DFT results

[PBEsol] TaRuRh2 in P4/mmm, substitutional Ir impurity at the Ru site, 1/8 substitution: N(E) within ~0.4 eV of EF = 0.739 states/eV per atom
[HSE12] Ir3Ni in P4/mmm, substitutional Pt impurity at the Ni site, 1/8 substitution: N(E) within ~0.4 eV of EF = 0.598 states/eV per atom